Relaxed structures from a DFT study of the aqueous equilibrium [Ce(C2H6O7P2)(OH)(H2O)5]⁺ ⇌ [Ce(C2H5O7P2)(OH)(H2O)4] + H2O + H⁺; ligand, in any protonation state: 1-hydroxyethane-1,1-diphosphonate

They can include metastable forms and fragments. Learned potentials proposed many of the starting structures.

A dissolved species (2 C, 1 Ce, 19 H, 14 O and 2 P atoms, charge +1, singlet), relaxed in B3LYP-D4 in a continuum of water:
38
pbc="F F F"
Ce -0.255 -0.574 -1.049
O -1.258 0.394 0.735
P -0.915 1.681 1.515
O -0.865 2.918 0.674
O -2.051 1.887 2.622
C 0.634 1.387 2.461
C 1.073 2.671 3.167
O 0.296 0.387 3.437
P 1.999 0.696 1.36
O 1.327 0.516 -0.065
O 3.156 1.639 1.274
O 2.246 -0.694 1.935
H 1.976 2.475 3.763
H 0.278 3.024 3.842
H 1.297 3.465 2.443
O 0.454 -2.168 0.707
O 0.478 -0.03 -3.396
O -0.458 -2.749 -2.381
O -0.742 1.791 -1.743
O -2.136 -2.147 -0.285
O 2.008 -1.596 -1.738
O -2.385 -0.339 -2.367
H -2.16 1.137 3.233
H 0.867 -0.385 3.254
H 0.816 -2.993 0.348
H 1.195 -1.732 1.231
H 1.149 -0.65 -3.725
H -0.221 0.002 -4.07
H -1.328 -3.147 -2.216
H -0.379 -2.658 -3.344
H -0.025 2.145 -2.293
H -0.782 2.366 -0.93
H -1.958 -2.439 0.623
H -2.999 -1.702 -0.252
H 1.974 -2.56 -1.855
H 2.663 -1.442 -1.038
H -2.385 0.481 -2.888
H -2.585 -1.058 -2.989

A dissolved species (2 C, 1 Ce, 17 H, 13 O and 2 P atoms, charge +1, singlet), relaxed in B3LYP-D4 in a continuum of water:
35
pbc="F F F"
Ce 1.089 -0.64 -1.035
O 0.611 1.483 -0.297
P -0.573 2.082 0.462
O -1.838 2.211 -0.325
O -0.02 3.475 1.007
C -0.897 0.998 1.937
C -1.496 1.785 3.104
O -1.799 -0.043 1.516
P 0.661 0.13 2.434
O 1.086 -0.755 1.258
O 1.649 1.098 2.973
O 0.214 -0.851 3.624
H -0.788 2.534 3.484
H -2.412 2.303 2.777
H -1.757 1.097 3.92
O -1.019 0.341 -2.276
O 1.625 0.743 -3.097
O 0.585 -2.056 -3.057
O 1.849 -3.018 -0.596
O 3.154 -0.418 -1.014
O -0.94 -1.911 -0.283
H -0.695 4.082 1.357
H -2.616 0.368 1.183
H -0.332 -1.606 3.344
H -1.493 0.988 -1.704
H -1.682 -0.314 -2.544
H 0.812 0.865 -3.616
H 2.285 0.382 -3.71
H 0.224 -2.94 -2.878
H 0.007 -1.663 -3.731
H 2.577 -3.329 -1.157
H 1.153 -3.691 -0.672
H 3.739 -0.377 -1.79
H -1.355 -1.301 0.379
H -1.604 -2.051 -0.976

A dissolved species (2 C, 1 Ce, 15 H, 12 O and 2 P atoms, charge +1, singlet), relaxed in B3LYP-D4 in a continuum of water:
32
pbc="F F F"
Ce 0.109 1.027 0.737
O -0.366 0.31 -1.342
P -0.899 -1.084 -1.758
O -2.285 -1.362 -1.282
O -0.879 -1.175 -3.35
C 0.386 -2.29 -1.179
C -0.142 -3.719 -1.239
O 1.517 -2.193 -2.057
P 0.923 -1.812 0.535
O -0.344 -1.169 1.193
O 1.57 -2.937 1.256
O 1.777 -0.519 0.323
H -0.984 -3.853 -0.546
H 0.658 -4.419 -0.961
H -0.484 -3.959 -2.258
O -0.941 3.272 0.696
O 1.602 2.403 -0.692
O 1.919 1.836 2.235
O -0.759 1.189 3.076
O -2.402 0.652 0.66
H 0.007 -1.116 -3.752
H 1.997 -1.367 -1.877
H -0.333 4.028 0.653
H -1.575 3.473 1.405
H 1.814 3.3 -0.385
H 1.322 2.495 -1.618
H 1.765 2.679 2.694
H 2.796 1.911 1.823
H -1.716 1.032 3.133
H -0.597 2.024 3.546
H -2.884 1.422 0.317
H -2.57 -0.077 0.013

A dissolved species (2 C, 1 Ce, 17 H, 13 O and 2 P atoms, charge +1, singlet), relaxed in B3LYP-D4 in a continuum of water:
35
pbc="F F F"
Ce -0.981 -0.242 0.479
O 0.248 1.328 -0.584
P 1.77 1.598 -0.662
O 2.382 2.255 0.522
O 2.012 2.544 -1.935
C 2.551 -0.02 -1.125
C 4.052 0.006 -0.864
O 2.342 -0.239 -2.53
P 1.686 -1.38 -0.204
O 1.172 -0.743 1.127
O 2.527 -2.601 -0.084
O 0.334 -1.522 -0.97
H 4.502 -0.936 -1.209
H 4.522 0.842 -1.403
H 4.259 0.122 0.208
O -3.303 -0.293 1.529
O -2.419 1.769 -0.199
O -0.625 1.591 2.179
O -2.205 -0.76 -1.659
O -1.738 -2.651 0.632
O -0.95 -1.151 2.848
H 1.73 2.159 -2.783
H 1.42 -0.516 -2.671
H -3.943 -0.861 1.071
H -3.746 0.565 1.64
H -1.95 2.29 -0.871
H -3.298 1.587 -0.567
H -1.266 1.61 2.908
H -0.637 2.482 1.792
H -2.546 -0.003 -2.163
H -1.601 -1.228 -2.26
H -2.431 -2.828 1.29
H -2.07 -3.014 -0.205
H -1.671 -0.817 3.406
H -0.127 -0.943 3.318

A dissolved species (2 C, 1 Ce, 17 H, 13 O and 2 P atoms, charge +1, singlet), relaxed in B3LYP-D4 in a continuum of water:
35
pbc="F F F"
Ce 1.14 0.868 0.706
O -0.047 -1.062 0.828
P -0.954 -2.011 0.03
O -0.357 -3.294 -0.42
O -2.219 -2.346 0.962
C -1.684 -1.039 -1.373
C -2.497 -1.954 -2.29
O -2.509 0.002 -0.813
P -0.4 -0.122 -2.345
O 0.263 0.865 -1.369
O -0.998 0.463 -3.572
O 0.7 -1.21 -2.724
H -3.263 -2.49 -1.709
H -2.996 -1.354 -3.063
H -1.85 -2.694 -2.779
O 0.856 1.96 2.967
O -1.285 1.611 1.026
O 2.413 -0.496 2.416
O 2.426 -1.032 -0.648
O 3.052 1.671 0.446
O 0.785 3.349 0.182
H 2.477 -1.852 -0.128
H 3.292 2.33 -0.227
H -0.139 3.579 0.377
H -1.616 1.403 1.914
H 0.511 2.867 2.935
H 1.856 -1.016 3.018
H -3.364 -0.371 -0.54
H 1.428 -1.264 -2.047
H -2.565 -1.591 1.47
H 3.346 -0.784 -0.836
H 1.664 2.003 3.504
H -1.815 1.053 0.404
H 3.024 -0.002 2.987
H 1.324 3.96 0.71

A dissolved species (2 C, 1 Ce, 15 H, 12 O and 2 P atoms, charge +1, singlet), relaxed in B3LYP-D4 in a continuum of water:
32
pbc="F F F"
Ce 1.244 -0.192 0.347
O 0.287 0.236 -1.663
P -0.765 -0.928 -1.695
O -0.969 -1.617 -2.994
O -0.225 -1.782 -0.506
C -2.335 -0.176 -1.042
C -3.21 0.394 -2.151
O -3.079 -1.199 -0.364
P -1.9 1.133 0.197
O -0.769 0.519 1.059
O -1.556 2.464 -0.384
O -3.196 1.296 1.112
H -2.665 1.156 -2.725
H -3.512 -0.413 -2.834
H -4.115 0.856 -1.727
O 3.382 0.517 -0.7
O 2.674 -2.159 -0.153
O 1.194 2.316 -0.008
O 2.427 0.789 2.307
O 0.953 -1.696 2.312
H -2.476 -1.724 0.189
H -3.566 0.46 1.45
H 3.525 1.479 -0.706
H 4.208 0.124 -0.373
H 2.273 -3.024 0.037
H 3.559 -2.179 0.249
H 1.46 2.829 0.772
H 0.254 2.568 -0.188
H 3.042 1.514 2.107
H 2.917 0.169 2.873
H 0.391 -2.464 2.114
H 0.549 -1.268 3.086

A dissolved species (2 C, 1 Ce, 17 H, 13 O and 2 P atoms, charge +1, singlet), relaxed in B3LYP-D4 in a continuum of water:
35
pbc="F F F"
Ce 0.987 0.325 0.733
O -0.948 0.958 -0.154
P -1.947 0.68 -1.292
O -1.86 1.562 -2.488
O -3.358 0.826 -0.538
C -1.786 -1.096 -1.791
C -2.444 -2.031 -0.78
O -2.474 -1.259 -3.041
P 0.001 -1.565 -2.049
O 0.666 -1.284 -0.624
O 0.605 -0.583 -3.036
O 0.084 -3.023 -2.384
H -1.993 -1.912 0.213
H -3.519 -1.815 -0.707
H -2.315 -3.075 -1.101
O 1.336 1.015 3.136
O 1.124 2.85 0.763
O 1.825 1.084 -1.451
O 2.044 -1.64 1.881
O -0.779 -0.715 2.136
O 3.434 0.809 0.939
H -4.129 0.861 -1.13
H -2.14 -0.606 -3.678
H 0.535 1.314 3.599
H 2.003 1.705 3.286
H 1.168 3.242 1.65
H 0.36 3.266 0.33
H 1.386 0.537 -2.179
H 1.664 2.018 -1.657
H 2.461 -2.275 1.275
H 2.72 -1.425 2.545
H -1.645 -0.276 2.124
H -0.583 -0.911 3.066
H 3.81 0.773 1.834
H 3.708 1.665 0.569

A dissolved species (2 C, 1 Ce, 15 H, 12 O and 2 P atoms, charge +1, singlet), relaxed in B3LYP-D4 in a continuum of water:
32
pbc="F F F"
Ce 1.237 1.215 0.645
O -0.398 -0.252 1.197
P -0.961 -1.525 0.536
O 0.038 -2.61 0.319
O -2.14 -2.082 1.452
C -1.759 -1.005 -1.043
C -2.35 -2.218 -1.767
O -2.776 -0.075 -0.645
P -0.596 -0.077 -2.158
O 0.118 0.98 -1.294
O -1.346 0.424 -3.337
O 0.531 -1.112 -2.625
H -3.064 -2.737 -1.111
H -2.883 -1.885 -2.67
H -1.563 -2.923 -2.065
O 0.708 2.242 2.859
O 2.584 0.156 2.477
O 2.152 -0.989 -0.301
O 3.066 1.965 0.021
O 0.239 3.44 0.122
H 1.625 -1.757 0.033
H 3.214 2.231 -0.904
H -0.64 3.412 -0.293
H -0.051 2.849 2.876
H 3.154 -0.572 2.179
H -3.353 0.104 -1.405
H 1.281 -1.172 -1.989
H -2.823 -1.431 1.694
H 3.09 -1.187 -0.153
H 1.432 2.713 3.304
H 2.056 -0.209 3.207
H 0.176 4.088 0.842

A dissolved species with 12 outer waters (2 C, 1 Ce, 41 H, 25 O and 2 P atoms, charge +1, singlet), relaxed in B3LYP-D4 in a continuum of water:
71
pbc="F F F"
Ce 1.132 0.13 0.006
O -0.672 -1.488 -0.089
P -1.694 -1.98 -1.114
O -1.33 -3.238 -1.853
O -3.073 -2.181 -0.355
C -1.974 -0.655 -2.382
C -3.086 -1.058 -3.355
O -2.295 0.589 -1.746
P -0.37 -0.412 -3.285
O 0.71 -0.2 -2.224
O -0.462 0.642 -4.335
O -0.127 -1.833 -3.982
H -4.033 -1.18 -2.811
H -3.215 -0.271 -4.113
H -2.853 -2.002 -3.863
O 1.204 1.841 1.968
O -1.101 1.166 0.577
O 1.16 -0.842 2.368
O 2.255 -1.977 -0.47
O 3.155 0.562 0.194
O 1.214 2.294 -1.101
H 1.777 -2.787 -0.798
H 3.547 1.021 0.974
H 0.433 2.543 -1.651
H -1.076 2.134 0.784
H 0.734 2.685 1.807
H 0.587 -1.648 2.467
H -3.253 0.607 -1.46
H -0.363 -2.582 -3.383
H -3.217 -1.517 0.385
H 2.886 -2.316 0.219
H 2.113 2.04 2.277
H -1.576 1.056 -0.285
H 0.753 -0.14 2.903
H 1.579 3.13 -0.716
O 3.71 -1.046 3.357
H 2.757 -1.007 3.101
H 3.717 -1.299 4.293
O 1.522 -4.812 1.553
H 1.435 -5.662 2.011
H 0.777 -4.252 1.879
O 1.108 -4.295 -1.192
H 0.177 -4.022 -1.364
H 1.133 -4.644 -0.276
O -0.407 -2.978 2.17
H -1.224 -3.085 2.681
H -0.659 -2.537 1.322
O -4.753 0.726 -0.707
H -5.055 1.644 -0.625
H -4.458 0.468 0.193
O 3.88 1.626 2.643
H 4.671 2.131 2.883
H 3.977 0.733 3.049
O 3.784 -3.149 1.43
H 3.06 -3.779 1.642
H 3.833 -2.527 2.187
O -0.569 5.154 -1.078
H -1.093 5.936 -1.303
H -0.766 4.478 -1.765
O -0.985 2.907 -2.666
H -0.689 2.418 -3.461
H -1.619 2.276 -2.265
O -3.336 -0.268 1.473
H -3.461 -0.462 2.414
H -2.502 0.25 1.396
O -0.728 3.749 1.284
H -0.737 4.334 0.489
H -1.35 4.139 1.916
O 2.069 4.744 -0.311
H 2.127 4.874 0.648
H 1.188 5.102 -0.562

A dissolved species with 12 outer waters (2 C, 1 Ce, 41 H, 25 O and 2 P atoms, charge +1, singlet), relaxed in B3LYP-D4 in a continuum of water:
71
pbc="F F F"
Ce 0.843 0.022 -0.161
O -0.472 -1.725 0.703
P -1.573 -2.725 0.316
O -1.103 -4.085 -0.085
O -2.559 -2.866 1.544
C -2.588 -1.955 -1.027
C -3.624 -2.963 -1.535
O -3.22 -0.824 -0.405
P -1.552 -1.321 -2.432
O -0.627 -0.238 -1.864
O -2.447 -0.865 -3.544
O -0.631 -2.52 -2.913
H -4.217 -3.352 -0.695
H -4.304 -2.474 -2.247
H -3.136 -3.805 -2.043
O 1.162 1.538 1.81
O -1.487 0.995 0.594
O 2.38 -1.183 1.438
O 1.508 -2.153 -1.409
O 2.73 0.517 -0.887
O 0.64 2.318 -1.17
H 1.622 -2.942 -0.809
H 3.117 1.395 -1.16
H -0.293 2.611 -1.297
H -1.511 1.012 1.568
H 1.193 2.497 1.559
H 1.868 -1.421 2.243
H -3.846 -0.392 -1.043
H 0.249 -2.508 -2.422
H -2.812 -2.022 2.047
H 2.375 -2.021 -1.868
H 0.442 1.412 2.472
H -2.157 0.322 0.306
H 3.067 -0.552 1.742
H 1.046 2.994 -0.58
O -3.287 -0.786 2.936
H -3.88 -0.238 2.399
H -2.52 -0.204 3.14
O 4.332 3.469 1.064
H 4.293 2.63 1.586
H 5.036 4.007 1.454
O 3.966 2.805 -1.575
H 3.354 3.457 -1.948
H 4.177 3.138 -0.671
O 0.401 -1.637 3.294
H 0.248 -2.411 3.857
H -0.045 -1.827 2.436
O -2.127 1.948 -3.986
H -2.201 0.976 -3.908
H -2.121 2.26 -3.058
O 1.662 3.971 0.792
H 1.328 4.836 1.07
H 2.64 3.98 0.928
O -2.04 2.885 -1.292
H -2.349 3.757 -1.007
H -2.041 2.314 -0.489
O -0.933 0.713 3.416
H -1.02 1.158 4.273
H -0.441 -0.131 3.583
O 3.807 1.087 2.358
H 2.844 1.303 2.362
H 4.069 1.044 3.291
O 1.574 -4.361 0.108
H 1.84 -4.18 1.023
H 0.583 -4.357 0.121
O 3.871 -1.366 -2.491
H 3.637 -0.606 -1.904
H 4.646 -1.779 -2.079
O -4.725 0.264 -2.396
H -4.639 1.229 -2.432
H -4.023 -0.071 -2.999

A dissolved species with 12 outer waters (2 C, 1 Ce, 43 H, 26 O and 2 P atoms, charge +1, singlet), relaxed in B3LYP-D4 in a continuum of water:
74
pbc="F F F"
Ce 0.28 0.186 -0.341
O -0.833 1.036 1.457
P -0.519 2.128 2.492
O -0.322 3.498 1.918
O -1.687 2.129 3.559
C 0.995 1.609 3.399
C 1.315 2.574 4.545
O 0.738 0.291 3.925
P 2.436 1.473 2.216
O 1.804 1.152 0.815
O 3.185 2.775 2.129
O 3.186 0.232 2.679
H 2.244 2.265 5.048
H 0.499 2.559 5.282
H 1.442 3.6 4.178
O 1.316 -1.556 1.178
O 0.536 0.846 -2.722
O -0.003 -1.978 -1.684
O 0.172 2.818 -0.684
O -1.408 -1.552 0.524
O 2.519 -0.353 -1.318
O -1.933 0.688 -1.307
H -2.351 1.368 3.489
H 1.583 -0.196 3.884
H 1.696 -2.31 0.673
H 2.045 -1.167 1.7
H 1.421 0.63 -3.055
H -0.113 0.506 -3.404
H -0.867 -2.335 -1.424
H 0.09 -2.093 -2.664
H 1.11 3.124 -0.762
H -0.094 3.18 0.199
H -1.247 -1.659 1.492
H -2.324 -1.193 0.48
H 2.658 -1.06 -1.989
H 3.241 -0.479 -0.648
H -1.989 1.543 -1.811
H -2.31 -0.021 -1.892
O 3 -2.495 -3.013
H 3.905 -2.649 -3.326
H 2.865 -3.098 -2.248
O 4.531 -0.726 0.479
H 4.683 -1.676 0.597
H 4.136 -0.421 1.333
O 2.001 -3.546 -0.646
H 1.784 -4.468 -0.443
H 1.185 -3.157 -1.039
O 2.733 3.826 -0.431
H 2.939 3.471 0.468
H 3.423 3.46 -1.005
O -5.479 -0.82 -1.558
H -5.05 -0.632 -0.691
H -6.016 -1.613 -1.413
O -3.844 -0.18 0.558
H -3.284 0.472 0.091
H -3.786 0.028 1.517
O -1.084 -0.182 -4.575
H -1.888 -0.477 -4.099
H -0.535 -0.991 -4.65
O -1.208 -1.55 3.262
H -0.494 -0.907 3.494
H -1.064 -2.327 3.822
O -3.123 -1.181 -2.87
H -4.034 -1.109 -2.484
H -2.843 -2.092 -2.695
O -1.865 3.139 -2.433
H -1.037 3.21 -1.896
H -1.569 3.131 -3.356
O 0.595 -2.404 -4.301
H 0.343 -3.281 -4.627
H 1.539 -2.482 -4.022
O -3.327 0.112 3.285
H -3.983 -0.022 3.987
H -2.663 -0.621 3.374
